First-principles data

TiNbSi$_{4}$ [F222], (100) in-plane biaxial strain of +1.5%, no out-of-plane cell relaxation by DFT (PBEsol) → mean distance to the nearest neighbour 2.564 Å, shortest distance from Nb to its first shell of neighbours 2.608 Å, longest distance from Nb to its first shell of neighbours 2.835 Å
Mg$_{2}$Ti$_{3}$O$_{8}$ [P6$_{3}$mc], uniaxial strain ∥ [0001]: +1.5%, transverse dimensions constant by DFT (PBEsol) → mean distance to the nearest neighbour 1.952 Å, shortest distance from Mg to its first shell of neighbours 1.965 Å, longest distance from Mg to its first shell of neighbours 2.123 Å
ordered Sc$_{0.6}$Al$_{0.4}$N [Immm], [100]–[001] shear strain: +3% by DFT (PBEsol) → mean distance to the nearest neighbour 2.074 Å, shortest distance from Sc to its first shell of neighbours 2.149 Å, longest distance from Sc to its first shell of neighbours 2.237 Å
ordered WSe$_{1.5}$Te$_{0.5}$ [P$\bar{3}$m1], [1$\bar{1}$00]–[11$\bar{2}$0] shear strain: +1.8% by rVV10 → mean distance to the nearest neighbour 2.603 Å, shortest distance from Se to its first shell of neighbours 2.572 Å, longest distance from Se to its first shell of neighbours 2.593 Å
ordered GeS$_{0.5}$Te$_{0.5}$ [Cm], (100) in-plane biaxial strain of -3%, no out-of-plane cell relaxation by DFT (PBEsol) → mean distance to the nearest neighbour 2.568 Å, shortest distance from Ge to its first shell of neighbours 2.489 Å, longest distance from Ge to its first shell of neighbours 3.027 Å
Cd$_{2}$MgSe$_{3}$ [P3m1], uniaxial strain ∥ [1$\bar{1}$00]: +4.5%, transverse dimensions constant by DFT (PBEsol) → mean distance to the nearest neighbour 2.632 Å, shortest distance from Cd to its first shell of neighbours 2.655 Å, longest distance from Cd to its first shell of neighbours 2.679 Å
cadmium dichloride, two-dimensional (2D) nanosheet, uniaxially strained in-plane by +2%, normal to a shortest lattice vector by DFT (PBEsol) → mean distance to the nearest neighbour 2.618 Å, height between the outermost atoms 2.841 Å, shortest distance from Cl to its first shell of neighbours 2.618 Å, longest distance from Cl to its first shell of neighbours 2.649 Å, transverse strain in the plane -0.646 %
H2HgGeO4 [Pmc21], on the lattice of H2HgSiO4 by DFT (r2SCAN) (remark: doubtful: a control may not isolate what it is meant to, or may not be quite as described) → mean distance to the nearest neighbour 1.393 Å, mean distance from the Ge site to its 6 nearest neighbours 1.894 Å
NbWSe4 [P-6m2], -3.6% biaxial strain in the (0001) plane, other dimensions held by PBE+D3(BJ) → mean distance to the nearest neighbour 2.540 Å, shortest distance from W to its first shell of neighbours 2.523 Å, longest distance from W to its first shell of neighbours 2.523 Å
Zr$_{2}$HfGeO$_{8}$ [Cm], at the lattice parameters of Zr$_{2}$TiGeO$_{8}$ by DFT (r2SCAN) → mean distance to the nearest neighbour 1.905 Å, mean distance from the Hf site to its 6 nearest neighbours 2.059 Å
CoSnH$_{3}$ [Cmcm], uniaxial strain ∥ [001]: +3%, transverse dimensions constant by PBE+D3(BJ) → mean distance to the nearest neighbour 1.480 Å, shortest distance from H to its first shell of neighbours 0.917 Å, longest distance from H to its first shell of neighbours 1.626 Å
GeSb$_{2}$P$_{2}$I$_{2}$ [R3m], at the lattice parameters of SnSb$_{2}$P$_{2}$I$_{2}$ by DFT (PBE) → mean distance to the nearest neighbour 2.855 Å, mean distance from the Ge site to its 3 nearest neighbours 2.506 Å
TiSSe, two-dimensional (2D) nanosheet, ε$_{yy}$ = +2.4%, other strain components zero, y in-plane and ⊥ shortest lattice vector by DFT (PBEsol) → mean distance to the nearest neighbour 2.441 Å, height between the outermost atoms 3.115 Å, shortest distance from Ti to its first shell of neighbours 2.385 Å, longest distance from Ti to its first shell of neighbours 2.558 Å
tungsten(IV) selenide, two-dimensional (2D) nanosheet by DFT (PBEsol) → mean distance to the nearest neighbour 2.524 Å, height between the outermost atoms 3.349 Å, lattice constant a 3.270 Å, mean distance from the W site to its 6 nearest neighbours 2.524 Å
PdPt$_{3}$Si$_{4}$ [Amm2], uniaxial strain ∥ [010]: +2%, transverse dimensions constant by DFT (PBEsol) → mean distance to the nearest neighbour 2.436 Å, shortest distance from Pd to its first shell of neighbours 2.442 Å, longest distance from Pd to its first shell of neighbours 2.566 Å
Hg2AsBr [R-3m], at the lattice parameters of Hg2PBr by DFT (PBE) → mean distance to the nearest neighbour 2.852 Å, mean distance from the As site to its 6 nearest neighbours 2.770 Å
Sc$_{3}$InAl$_{2}$N$_{6}$ [Cm], (001) in-plane biaxial strain of +1.5%, no out-of-plane cell relaxation by DFT (PBEsol) → mean distance to the nearest neighbour 2.160 Å, shortest distance from In to its first shell of neighbours 2.231 Å, longest distance from In to its first shell of neighbours 2.326 Å
Al2PAs [Pmn21], on the lattice of Ga2PAs by DFT (PBEsol) → mean distance to the nearest neighbour 2.378 Å, mean distance from the Al site to its 4 nearest neighbours 2.402 Å
Pb3S2Se [I4/mmm], +1% biaxial strain in the (001) plane, other dimensions held by DFT (PBEsol) → mean distance to the nearest neighbour 2.951 Å, shortest distance from Se to its first shell of neighbours 3.018 Å, longest distance from Se to its first shell of neighbours 3.043 Å
Pb2Si3C5 [P3m1], on the lattice of Sn2Si3C5 by DFT (PBE) → mean distance to the nearest neighbour 1.950 Å, mean distance from the Pb site to its 4 nearest neighbours 2.154 Å
ordered WSe$_{1.5}$S$_{0.5}$, two-dimensional (2D) nanosheet, -1% in-plane biaxial strain by DFT (PBE) → mean distance to the nearest neighbour 2.475 Å, height between the outermost atoms 3.466 Å, shortest distance from W to its first shell of neighbours 2.408 Å, longest distance from W to its first shell of neighbours 2.548 Å
Al$_{2}$InGaO$_{6}$ [P$\bar{6}$m2], at the lattice parameters of Sc$_{2}$InGaO$_{6}$ by DFT (PBEsol) → mean distance to the nearest neighbour 2.041 Å, mean distance from the Al site to its 6 nearest neighbours 2.148 Å
NbWCo$_{4}$ [P$\bar{6}$m2], [0001]–[1$\bar{1}$00] shear strain: +3.6% by DFT (r2SCAN) → mean distance to the nearest neighbour 2.440 Å, longest distance from W to its first shell of neighbours 2.905 Å
Sb$_{3}$Al$_{3}$P$_{5}$As [Pmm2], at the lattice parameters of Ga$_{3}$Al$_{3}$P$_{5}$As by DFT (PBE) → mean distance to the nearest neighbour 2.369 Å, mean distance from the Sb site to its 4 nearest neighbours 2.598 Å
orthorhombic tridymite (SiO2) [C2221], +2% biaxial strain in the (001) plane, other dimensions held by DFT (PBEsol) → mean distance to the nearest neighbour 1.615 Å, shortest distance from O to its first shell of neighbours 1.610 Å, longest distance from O to its first shell of neighbours 1.621 Å
LaNdO$_{3}$ [P3m1], (0001) in-plane biaxial strain of +1.6%, no out-of-plane cell relaxation by DFT-LDA → mean distance to the nearest neighbour 2.366 Å, shortest distance from O to its first shell of neighbours 2.281 Å, longest distance from O to its first shell of neighbours 3.073 Å
Ni$_{3}$ISn$_{2}$N [R3m], uniaxial strain ∥ [1$\bar{1}$00]: -1.5%, transverse dimensions constant by DFT (PBEsol) → mean distance to the nearest neighbour 2.094 Å, shortest distance from Sn to its first shell of neighbours 2.254 Å, longest distance from Sn to its first shell of neighbours 2.715 Å
ordered Hf$_{0.5}$Ti$_{0.5}$O$_{2}$ [Pmn2$_{1}$], (001) in-plane biaxial strain of +2.25%, no out-of-plane cell relaxation by DFT (PBEsol) → mean distance to the nearest neighbour 1.909 Å, shortest distance from Ti to its first shell of neighbours 1.809 Å, longest distance from Ti to its first shell of neighbours 2.041 Å
Ga8PAs6Sb [Pmm2], +2% biaxial strain in the (001) plane, other dimensions held by DFT (PBEsol) → mean distance to the nearest neighbour 2.468 Å, shortest distance from Ga to its first shell of neighbours 2.400 Å, longest distance from Ga to its first shell of neighbours 2.624 Å
Zn$_{3}$O$_{4}$ [Fd$\bar{3}$m], at the lattice parameters of Ni$_{3}$O$_{4}$ by DFT (PBEsol) → mean distance to the nearest neighbour 1.868 Å, mean distance from the Zn site to its first shell of neighbours 1.919 Å
SiZrO$_{4}$ [I$\bar{4}$m2], (001) in-plane biaxial strain of -3.6%, no out-of-plane cell relaxation by DFT (PBE) → mean distance to the nearest neighbour 1.805 Å, shortest distance from O to its first shell of neighbours 1.737 Å, longest distance from O to its first shell of neighbours 1.830 Å
Ga$_{3}$AlN$_{3}$P [P3m1], [0001]–[1$\bar{1}$00] shear strain: +2.25% by DFT (PBEsol) → mean distance to the nearest neighbour 1.977 Å, shortest distance from N to its first shell of neighbours 1.886 Å, longest distance from N to its first shell of neighbours 2.013 Å